Calculated properties

RPBE//rev-vdW-DF2 run on reaction Ru(C6H6)(chd)* → Ru(cyclo[CCHCHCHCHCH])(chd)* + H* on Ru(0001) precovered with 1.3 C6H6 per nm², 1.59 nm² cell, chd: 1,3-cyclohexadiene (remark: the barrier may be too high, as the path starts above the reactants' lowest state; the clean surface's cell may differ in width) finished: transition-state energy relative to that on the clean surface, both referenced to the gas phase = 0.55 eV